Calculated properties

Calculations on layered-hexagonal AlN (constrained flat) with O at a 6.25% anion-site fraction and cation vacancies at a 2.08% cation-site fraction for charge balance (clamped to the wurtzite phase's (0001) plane at -3% biaxial strain, Al47N45O3 cell) with DFT (LDA) (remark: not checked against measurements) yield an a-axis lattice parameter of 2.997 Å and a unit-cell parameter c of 4.510 Å. Calculations on the reaction GeH4(g) + H* → GeH3* + H2(g) (exchange with a surface group; the molecule's H atom bonds to the surface group's H atom, and the rest of the molecule stays on the surface) at a surface Ga atom on H-covered (0001) surface of GaN (fractional H surface coverage 0.75, slab supercell with 1.05 nm² surface area per side) with ωB97M-V//r2SCAN+rVV10 (remark: not checked against measurements) yield a product-complex energy relative to the separated reactants (products adsorbed, not yet desorbed) of -0.41 eV and an E_des of the gaseous product of 0.02 eV. With PBEsol (partly with r2SCAN force constants) + T-matrix and Boltzmann transport, we obtain for the point defect Br_O in beta-gallium oxide (C2/m) (threefold-coordinated O site with two octahedral Ga neighbors, +1 charge state, free-carrier scattering neglected, defect concentration 1 × 10²⁰ cm⁻³) (remark: the same calculation in r2SCAN missed its lab check on dopants that give free carriers; the longest shear waves are probably too slow) a mean phonon-defect scattering rate at 1 THz (mass perturbation only) of 0.081 ns⁻¹. Calculations on the point defect Cl_i in orthorhombic antimony selenide with DD-RSH-CAM (remark: the guest may have taken a host atom's site) yield a shortest Cl–Sb bond length, q = +3 of 2.54 Å and a shortest Cl–Sb bond length, q = +1 of 2.56 Å.